* GdZnGe (10$\bar{1}$4) surface in No. 194: r2SCAN meta-GGA surface energy 1.17 J/m²
* MgInCl$_{3}$ (21$\bar{3}$0) surface in No. 194: r2SCAN+rVV10 surface energy 0.18 J/m²